First-principles data

| compound | symmetry | theory | mean net atomic charge of Cu from Bader analysis [e] | mean net atomic charge of Zn from Bader analysis [e] | mean net atomic charge of Sn from Bader analysis [e] | mean net atomic charge of Se from Bader analysis [e] |
|---|---|---|---|---|---|---|
| kesterite CZTSe | I-4 | DFT-r2SCAN | 0.42 | 0.80 | 1.22 | -0.72 |